Computed values

Y$_2$RhZn in P4/mmm, no. 123, (001) in-plane biaxial strain of +1.5%
functional: DFT-PBE
strain normal to the (001) plane: -1.489 %

PrRu2Si2 in I4/mmm
functional: DFT-PBE
volume: 17.3 Å³ per atom

BAlAsSb in R3m
functional: WC
theoretical band gap: 0.00 eV

ordered CuIn$_{0.5}$Al$_{0.5}$O$_2$ in P$\bar{6}$m2, no. 187
functional: DFT-PBEsol
remark: doubtful: the differences between the cells may be largely numerical noise or rounding
hole mass (harmonic mean over directions): 1.409 m_e

ordered CdSe$_{0.25}$Te$_{0.75}$ in Pmm2, no. 25, -4.5% (100) biaxial strain, out-of-plane dimension fixed
functional: r2SCAN+rVV10
mean electron effective mass: 0.10 electron masses

zinc-blende ZnSe in F-43m
functional: DFT-HSE06
theoretical band gap: 2.70 eV
measured: band gap = 2.67 eV (zincblende)

Co$_2$PtNi in Cmmm, no. 65
functional: DFT-r2SCAN
remark: doubtful: it includes the strain energy of another functional's geometry
formation energy: -0.06 eV per atom

HfSnVTe6 in P3m1
functional: DFT (LDA)
net magnetic moment: 0.14 μB per atom